[r2SCAN] TiTaCS2 (space group Pnma): Fermi velocity (RMS average) = 6.00 10⁵ m/s, plasma frequency along the a axis = 4.80 eV, plasma frequency ωp along b = 4.42 eV, ωp,c = 0.71 eV
[r2SCAN] HfTaC2 (space group R-3m): Fermi velocity (RMS average) = 8.30 10⁵ m/s, plasma frequency along the a axis = 6.31 eV, plasma frequency ωp along b = 6.31 eV, ωp,c = 6.66 eV
[r2SCAN] Zr5Sn3S (space group P63/mcm): Fermi velocity (RMS average) = 3.45 10⁵ m/s, plasma frequency along the a axis = 2.02 eV, plasma frequency ωp along b = 2.02 eV, ωp,c = 3.09 eV
[r2SCAN] Hf5Te4 (space group I4/m): Fermi velocity (RMS average) = 3.35 10⁵ m/s, plasma frequency along the a axis = 2.68 eV, plasma frequency ωp along b = 2.68 eV, ωp,c = 2.71 eV
[r2SCAN] Sc2Zr (space group Cmcm): Fermi velocity (RMS average) = 2.46 10⁵ m/s, plasma frequency along the a axis = 2.08 eV, plasma frequency ωp along b = 2.62 eV, ωp,c = 3.53 eV
[r2SCAN] CuAg2Zn3 (space group P-62m): Fermi velocity (RMS average) = 11.20 10⁵ m/s
[r2SCAN] Ni4GeSi7 (space group P-43m): Fermi velocity (RMS average) = 6.30 10⁵ m/s, plasma frequency along the a axis = 4.75 eV, plasma frequency ωp along b = 4.75 eV, ωp,c = 4.75 eV
[r2SCAN] Ta5CN4 (space group P-6m2): Fermi velocity (RMS average) = 4.63 10⁵ m/s, plasma frequency along the a axis = 4.04 eV, plasma frequency ωp along b = 4.04 eV, ωp,c = 0.91 eV
[r2SCAN] Rh2S (space group Fm-3m): Fermi velocity (RMS average) = 2.52 10⁵ m/s, plasma frequency along the a axis = 3.25 eV, plasma frequency ωp along b = 3.25 eV, ωp,c = 3.25 eV
[r2SCAN] TcMnB2 (space group I41md): Fermi velocity (RMS average) = 3.65 10⁵ m/s, plasma frequency along the a axis = 3.96 eV, plasma frequency ωp along b = 3.96 eV, ωp,c = 2.32 eV
[r2SCAN] Bi3Se4 (space group R-3m): Fermi velocity (RMS average) = 5.65 10⁵ m/s, plasma frequency along the a axis = 3.67 eV, plasma frequency ωp along b = 3.67 eV, ωp,c = 2.18 eV
[r2SCAN] Ta3O5F4 (space group P21): Fermi velocity (RMS average) = 3.95 10⁵ m/s, plasma frequency along the a axis = 2.93 eV, plasma frequency ωp along b = 2.83 eV, ωp,c = 2.55 eV
[r2SCAN] Mo2As (space group P4/nmm): Fermi velocity (RMS average) = 3.62 10⁵ m/s, plasma frequency along the a axis = 2.98 eV, plasma frequency ωp along b = 2.98 eV, ωp,c = 0.67 eV
[r2SCAN] Ni2ZnGe (space group Fm-3m): Fermi velocity (RMS average) = 7.02 10⁵ m/s, plasma frequency along the a axis = 6.94 eV, plasma frequency ωp along b = 6.94 eV, ωp,c = 6.94 eV
[r2SCAN] PtAu3H (space group P3m1): Fermi velocity (RMS average) = 11.68 10⁵ m/s, plasma frequency along the a axis = 8.23 eV, plasma frequency ωp along b = 8.23 eV, ωp,c = 6.99 eV
[r2SCAN] NbS2 (niobium disulphide) (space group P63mc): Fermi velocity (RMS average) = 4.79 10⁵ m/s, plasma frequency along the a axis = 5.19 eV, plasma frequency ωp along b = 5.19 eV, ωp,c = 1.29 eV, mean in-plane plasma energy ħω_p from r²SCAN = 5.19 eV